Calculated properties

[r2SCAN] 4H-SiC in P63mc, P on C's site next to a vacancy of C: lowest calculated energy vs. the NN pair (charge +1, separation 4.35 Å) = 0.98 eV, lowest calculated energy vs. the NN pair (charge +1, separation 4.36 Å) = 1.04 eV
[r²SCAN+U] YMnAlO5 in Pbam, (100) surface plane, top layer 2 O, then Y: surface formation energy = 1.57 J/m^2
[r²SCAN with HSE06 band edges] ordered Sc0.125Al0.875N in Cm, N(Al), 2a site at (0.51, 0, 0.01): zero-phonon line energy E_ZPL for capture of a hole by the defect with charge -1 = 2.75 eV, Franck–Condon relaxation energy on hole trapping by the -1 charge state = 0.80 eV, average phonon energy for hole capture in charge state -1 = 90 meV, lower bound to the Huang-Rhys S factor for hole capture at a centre in charge state -1 = 8.9, classical hole capture barrier (q = -1) = 1.19 eV, emission maximum assuming radiative hole capture by a center of charge -1 = 1.95 eV
[RPA+ on HSE06's orbitals] α-quartz GeO2, F diffusing interstitially, singly positive (remark: this method missed its lab check): E_mig for diffusion along [0 0 1] = 1.28 eV
[HSE06] Zn0.5Mg0.5GeO3 in R-3, chemically disordered alloy: theoretical Eg^SOC = 5.03 eV, theoretical smallest direct band-gap energy Eg,dir = 5.28 eV, theoretical bandgap bowing coefficient b = 0.62 eV
[r2SCAN] rocksalt SrS, S vacancy migration, doubly positive (remark: not checked against measurements): migration barrier for a nearest-neighbor hop of 4.27 Å = 1.83 eV
[r²SCAN+rVV10] BaMn2Bi2 in I4/mmm, (101) surface plane, top layer Bi, then Mn: surface formation energy = 0.75 J/m^2
[r²SCAN with HSE06 band edges] zinc-blende GeSi in F-43m, K on Ge's site: number of unpaired electrons per defect of charge +1 = 0.00, number of unpaired electrons per defect of charge 0 = 1, number of unpaired electrons per defect of charge -1 = 0.00, number of unpaired electrons per defect of charge -2 = 1